Calculated properties

When an As vacancy near the Al2O3/In-terminated InAs(001) interface (8.2 Å into the InAs from interface 2, the lower cation-terminated (001) face of InAs against Al2O3, at a site bonded to 4 In) is calculated with TASK (remark: one site in one model; one charge is only metastable; includes a wider rearrangement of the stack; a charge may be bound only by the small cell; the same calculation in HSE06 missed its lab check), the E_t − E_v (-2/-3), InAs is 1.25 eV.
We ran DD-RSH-CAM on Y on Zn's site in MgZnSe2 (P-4m2) (an ordered alloy) and found that its r_min(Y–Se), charge state q = +1 is 2.69 Å, its Y dopant offset from the lattice site at q = +1 is 0.01 Å, its r_min(Y–Se), charge state q = -1 is 2.71 Å and its Y dopant offset from the lattice site at q = -1 is 0.28 Å.
When the seventh intermediate in the aqueous cleavage of the Si-N bond of Si(NH2)2-NH in the ring Si(NH2)2NH(SiH2NH)3 (a cluster model of silicon nitride) by water (helped by H3PO4) (3 further explicit waters, etchant at 1 mol/L, associative path; at this point: adduct) is calculated with ωB97M-V/SMD//B3LYP-D4, the Si(central)–N(leaving) Wiberg index is 0.45, the IAO net charge q(Si) of the central atom is 1.73 e, the IAO charge q(N) of the leaving atom is -0.95 e and the Wiberg bond order of the new Si–O bond is 0.71.
We ran r2SCAN+rVV10 on perovskite BaTiO3 with 1 Ti replaced by In and 1 O by F in a supercell of 8 formula units (most stable arrangement identified, P1 cell fully relaxed at 0 GPa) (remark: not checked against measurements) and found that its average bond length d_av of Ba is 2.853 Å, its shortest Ba–ligand distance is 2.745 Å, its effective coordination number (ECN) of barium is 11.9, its maximum displacement of barium atoms from their ideal sites is 0.14 Å, its average bond length d_av of Ti is 1.934 Å and its shortest Ti–ligand distance is 1.839 Å.
We ran ωB97M-V//r2SCAN+rVV10 on the etch step (*N)SiF3 + HCl(g) + H2O(g) → *NH + H2O(g) + SiClF3(g) (HCl breaking the last Si-N back bond, with H2O as the proton's relay; once the site has reacted with 2 HF; the site also has a dative bond) on β-Si3N4(0001) surface with 6.0 NH2 and 6.0 NH groups per nm² (1.50 nm² surface cell) (remark: not checked against measurements; other bonds change too; the reference surface relaxed to a lower form) and found that its E_rxn, isolated reactants to isolated products is 0.06 eV.
When the reaction W-O + HF → W-F + H-O of one molecule with one W-O bond in amorphous phase of WO3 (at one 1.71 Å bond picked for a low transition state, with the attacked W bonded to 5 O, and the leaving O to 1 W, at the transition state) is calculated with r2SCAN+rVV10 (remark: a learned potential made the glass; its cells are open ones, with large voids; the attacked bond doesn't fully break; a higher saddle may lie on the way), the separation between the W under attack and the departing O is 1.76 Å, the internuclear distance r between the attacked tungsten and the fluorine of the attacking molecule is 2.81 Å, the distance between the attacking molecule's fluorine and the transferring hydrogen is 1.01 Å and the internuclear distance r from the migrating H to the leaving-group O is 1.47 Å.
We ran r2SCAN+rVV10 on layered hexagonal (held flat) AlN with Mg on 16.7% of the cation sites and Ti on 16.7% of the cation sites (clamped to the wurtzite phase's (0001) plane at +1% biaxial strain, one quasi-random Al32Mg8Ti8N48 cell) and found that its mean q_B(Al) is 2.52 e, its mean q_B(Mg) is 1.70 e, its mean q_B(Ti) is 2.04 e and its mean q_B(N) is -2.31 e.
We ran HSE06 ΔSCF on a Si atom (bonded to 2 O at 1.59 to 1.60 Å and 2 N at 1.65 to 1.83 Å; 2.8 Å from the defect's centre; 3.9 Å into the amorphous Si2N2O from the interface) at an O vacancy (charge +2; 2.8 Å into the amorphous Si2N2O from the interface) in a stack of Si2N2O/Si(001) stack (remark: atoms' shifts narrowly missed their lab check; one small model of the interface; the frozen core made Si's shifts 12% too large in test molecules; includes this model's interface dipole) and found that its silicon 2p core-electron binding energy relative to its average inside the Si with the defect absent is 4.26 eV.
We ran HSE06 on r2SCAN geometries on an O atom (bonded to 2 In and 1 Zn; 3.04 Å from the defect) at an O vacancy (charge +2; the missing O was bonded to 3 In; nearest metals In at 2.3 Å, In at 2.3 Å, In at 2.4 Å, Zn at 3.1 Å and In at 3.6 Å) in amorphous In-Zn oxide (In:Zn = 2:1) (remark: such values missed their lab check; a learned potential made the glass) and found that its C_Q (e²qQ/h) of ¹⁷O is 4.47 MHz.
When the reaction CuCl* + H* → Cu* + HCl* on Al/Cu-terminated η2-CuAl(001) (axes b < c < a) is calculated with harmonic transition-state theory on r2SCAN+rVV10//rev-vdW-DF2 (remark: the same calculation in rev-vdW-DF2 missed its lab check on barriers; only an estimate, as no saddle converged), the log10 of the forward reaction rate per site in s⁻¹ at unit coverages and 200 °C is -8.5, the log10 of the forward reaction rate per site in s⁻¹ at unit coverages and 300 °C is -4.5, the log10 of the forward reaction rate per site in s⁻¹ at unit coverages and 400 °C is -1.7 and the log10 of the backward rate constant in site⁻¹ s⁻¹ at 300 °C and unit coverages is 13.1.
When N(CH3)2-precovered (3.9 nm⁻²), Si-terminated TaSi2(10-12) with adsorbed SiCl4 (surface cell area 1.53 nm²) is calculated with RPBE//rev-vdW-DF2 (remark: the same calculation in rev-vdW-DF2 missed its lab check on clean surfaces), the surface binding energy of the adsorbate, E_b (negative if bound) is 0.33 eV and the E_ads − E_ads(clean surface), positive if weaker is 0.11 eV.
We ran ωB97M-V//ωB97X-D3(BJ) on the gas-phase abstraction WH2Cp2 + CF3 → WHCp2 + CHF3 (remark: this method missed its lab check on transition metals' reaction enthalpies; strong spin-orbit coupling is left out) and found that its 298 K reaction enthalpy is -142.4 kJ mol⁻¹, its reaction Gibbs energy Δ_rG at 100 °C and 1 bar is -144.1 kJ mol⁻¹, its reaction Gibbs energy Δ_rG at 200 °C and 1 bar is -144.2 kJ mol⁻¹, its reaction Gibbs energy Δ_rG at 300 °C and 1 bar is -144.2 kJ mol⁻¹ and its reaction Gibbs energy Δ_rG at 400 °C and 1 bar is -144.1 kJ mol⁻¹.
We ran RPBE//rev-vdW-DF2 on SiHCl3* dissociation to SiHCl2* + Cl* at the (100) surface of rhodium (remark: not checked against measurements) and found that its reaction energy relative to isolated adsorbed species, without coadsorbate interactions is -1.64 eV.
We ran r2SCAN on an In atom (neighbours O at 2.08, 2.09, 2.22 and 2.27 Å; nearest metal Zn at 2.97 Å; 1.92 Å from the defect) with the most spin in its sphere at an O vacancy with one H 3.9 Å away (charge 0; as H on metal; the missing O was bonded to 1 In and 3 Zn; the metals nearest to the vacant site are In at 1.9 Å, Zn at 1.9 Å, In at 2.4 Å, In at 2.6 Å and Zn at 3.2 Å) in amorphous InZnO_x (In/Zn = 1/2) (remark: not checked against measurements; a learned potential made the glass; it may ionize in a larger cell; this method's Ga and In couplings were 30 to 70% too small in two measured radicals; the isotropic part lacks core polarization; this form is never the stable one in HSE06) and found that its A_iso(¹¹⁵In) is 1791 MHz, its principal value of A(¹¹⁵In) with the smallest magnitude is 1741 MHz, its intermediate-magnitude principal value of the ¹¹⁵In hyperfine tensor is 1747 MHz and its A_max(¹¹⁵In) (hyperfine principal value of largest magnitude) is 1884 MHz.
When one impact of a neutral 35 eV Ar atom on clean amorphous Al2O3 surface (normal incidence, aimed at a point 0.1 Å from the middle of the widest gap between the top atoms, trajectory passing 0.60 Å from O 1.6 Å below the top and 1.78 Å from Al 1.7 Å below the top, slab at 0 K) is calculated with r2SCAN+rVV10 on r2SCAN geometries (remark: not checked against measurements; one trajectory, not a mean; a learned potential made the glass), the net energy change of the relaxed slab plus any departed species at rest, relative to the pristine slab and the free projectile is 2.04 eV.
When an O atom (neighbours Ga at 1.87 Å (which has 4 O), Zn at 1.89 Å (4 O), In at 2.24 Å (5 O), In at 2.55 Å (5 O)) in amorphous In-Ga-Zn oxide (In:Ga:Zn = 10:1:1) (defect-free, quenched sample 7, 1 eV broadening, energy scale calibrated to ZnO's measured peak) is calculated with r2SCAN with half a core hole (remark: not checked against measurements; a learned potential made the glass), the O K-edge absorption cross section at the 1st of 3 peaks is 1.28 Mb, the O K-edge XANES peak height (absolute cross section, 2nd of 3 peaks) is 1.01 Mb and the oxygen K-edge X-ray absorption cross section at peak 3 of 3 is 0.55 Mb.
When the scandium–chlorine complex (Sc_Si–Cl_C) in 4H-SiC (P63mc) (4H polytype, charge -1, spin 1/2, on the hexagonal site of C and the quasi-cubic site of Si, about C1 symmetry, nucleus: Sc with 3 C at 2.06 to 2.14 Å and 1 Cl at 2.33 Å, part of the defect, 3.7 Å from the atom with the most spin) is calculated with HSE06, the N↑ − N↓ in the atom's Voronoi cell is 0.007 electrons and the d-projected spin magnetization within the atom's PAW sphere is 0.005 electrons.
When the indium–iron complex (In_Ga–Fe_Ga) in monoclinic Ga2O3 (charge +1, spin 2, on the Ga site with 6 O at a mean 2.00 Å and the Ga site with 6 O at a mean 2.00 Å, about C1 symmetry, nucleus: Fe with 6 O at 1.82 to 2.10 Å, part of the defect and with the most spin) is calculated with DD-PBE0 on HSE06 geometries (remark: the ground state is unsure), the N↑ − N↓ in the atom's Voronoi cell is 3.668 electrons.
When a bilayer of BiTeCl (Te-Bi-Cl from the bottom) on BiTeCl (Cl-Bi-Te from the bottom) in AcB CbA stacking (sites lettered from the bottom, anions in capitals) is calculated with rev-vdW-DF2 (remark: not checked against measurements), the calculated E_g is 1.35 eV.
When the silicon interstitial (Si_i) in Bi3SbTe6 (R-3m) (ordered alloy) is calculated with r2SCAN+rVV10, the Bader charge of the Si atom in charge state +4 is 0.89 e and the Bader charge of the Si atom in charge state +2 is 0.49 e.
We ran r2SCAN+rVV10//rev-vdW-DF2 on solid Pb(C4H10NS)2 (C4H10NS has SMILES CN(C)CC[S-]) (molecular crystal, space group P212121, 4 formula units per primitive cell) (remark: the same calculation in rev-vdW-DF2 missed its lab check on differences between like compounds) and found that its static-lattice sublimation energy is 133.3 kJ mol⁻¹ and its latent heat of sublimation at 298 K is 129.6 kJ mol⁻¹.
When a single Na adatom on uncoated MgO(100) is calculated with PBEsol (remark: the same calculation in r2SCAN+rVV10 missed its lab check on barriers), the hopping barrier along the easiest diffusion direction is 0.139 eV.
We ran rev-vdW-DF2 on the reaction Ru(Me-amd)2(CO)2* → Ru(Me-amd)2(CO)* + CO* on Ru(0001) precovered with 5.7 CO per nm² (1.59 nm² cell, Me-amd: N,N'-dimethylacetamidinate) and found that its Ru-C bond length in the transition state (breaking bond) is 2.78 Å, its abs(ν_imag) at the TS, rigid slab is 92 cm⁻¹, its Q_ads^TS (Bader, net) is -0.60 e and its zero-point energy correction to the forward activation energy is -0.04 eV.
When reacted MoO2Cl2 (split into Cl2MoO (on O) and O (on Si)) on OH-terminated Si(111) (one OH per surface Si atom) (adsorption density 0.87 nm⁻²) is calculated with r2SCAN on r2SCAN+rVV10 geometries (remark: an idealized termination; other products may be lower), the adsorbate-induced vacuum level shift relative to the adsorbate-free surface is 1.49 eV.
We ran RPBE on an isolated Co adatom on Zr(0001) (remark: the same calculation in r2SCAN+rVV10 missed its lab check on barriers; the adatom is metastable, as it's lower once it enters or rearranges the surface; the program warned about an electronic state; functionals disagree on its spin; the slab's magnetism may be an artefact) and found that its hopping barrier along the easiest diffusion direction is 0.312 eV.
When CCHCCC adsorbed on the Al/Ru-terminated RuAl(110) surface is calculated with r2SCAN+rVV10//rev-vdW-DF2 (remark: the same calculation in rev-vdW-DF2 missed its lab check; the slab's lower magnetic state isn't used), the E_f (vs. CH4(g), H2(g)) is 7.55 eV.
When the saddle point for the gas-phase TaBr5 + CH3SH → Ta(CH3S)Br4 + HBr protonolysis reaction (along the singlet reaction coordinate) is calculated with ωB97X-D3(BJ), the r(Ta–Br) for the bond being broken is 2.91 Å, the Mayer bond order of the scissile tantalum–bromine bond is 0.44, the r(H–S) for the bond being broken is 1.94 Å, the Mayer bond order of the scissile hydrogen–sulfur bond is 0.19, the incipient Ta–S bond distance is 2.46 Å and the Mayer's bond order for the nascent tantalum-sulfur bond is 0.99.
We ran rev-vdW-DF2 on Mo((CH3)3CN)2(N(CH3)2)2 adsorbed on Mo(321) precovered with 3.0 N(CH3)2 per nm² (1.67 nm² cell) (remark: this method missed its lab check on clean surfaces; the program warned about an electronic state; an adsorbed state may be short-lived; it binds differently on the clean surface) and found that its E_ads − E_ads(clean surface), positive if weaker is 4.01 eV.
We ran r2SCAN on an O atom (bonded to 3 Ga; 2.37 Å from the defect) at an O vacancy with one H 4.1 Å away (charge +1; as H on metal; the missing O was bonded to 3 Ga; the metals nearest to the vacant site are Ga at 2.2 Å, Ga at 2.6 Å, Ga at 2.9 Å, Ga at 3.1 Å and Ga at 3.1 Å) in amorphous In-Ga oxide (In:Ga = 1:5) (remark: not checked against measurements; a learned potential made the glass; without the cell's charged background, about 0.2 eV higher per unit of positive charge; with the core hole its sign may differ) and found that its O 1s BE shift (initial state only) vs. mean O BE of the defect-free film is -0.09 eV and its O 1s binding energy shift in the initial-state approximation, relative to the same atom without the defect is -0.14 eV.
We ran vdW-DF2 on GeH4/(2×1)-O/W(110) with half a monolayer of threefold-site O (intact molecule, surface coverage 0.88 nm^-2) (remark: not checked against measurements; at best metastable, as a reacted form is lower in r2SCAN+rVV10) and found that its adsorption energy, negative when adsorption is favourable is -0.23 eV.
We ran G0W0@ωB97X-D3(BJ)//ωB97X-D3(BJ) on gaseous PHF2 (name: difluorophosphine) and found that its negative of the energy of occupied level 1 relative to vacuum, counted from the highest, degenerate levels grouped is 11.0 eV, its negative of the energy of occupied level 2 relative to vacuum, counted from the highest, degenerate levels grouped is 15.3 eV, its negative of the energy of occupied level 3 relative to vacuum, counted from the highest, degenerate levels grouped is 15.8 eV, its negative of the energy of occupied level 4 relative to vacuum, counted from the highest, degenerate levels grouped is 16.4 eV, its negative of the energy of occupied level 5 relative to vacuum, counted from the highest, degenerate levels grouped is 17.5 eV and its negative of the energy of occupied level 6 relative to vacuum, counted from the highest, degenerate levels grouped is 18.2 eV.
When the reaction Si(SiH3)4(g) → Si(SiH3)3* + SiH3* (dissociative adsorption; Si(SiH3)3 goes to the Ge adatom and SiH3 to the Ge rest atom) at an adatom and the nearest rest atom (bare Ge and bare Ge) on clean Ge(111)-2×2 adatom surface (1.66 nm² surface cell) is calculated with r2SCAN+rVV10, the ΔE_ZPE of the intrinsic activation barrier (adsorbed state → TS) is -0.01 eV, the ΔZPE of the transition state relative to the separated reactants is -0.01 eV, the change in zero-point energy on adsorption, before reaction is 0.00 eV and the ZPE contribution to the overall reaction energy, from the separated reactants to the product is 0.02 eV.